DFT results

According to HSE, rhombohedral MgHfN2 in R-3m (P = 2.5 GPa) has a theoretical smallest direct gap of 3.502 eV.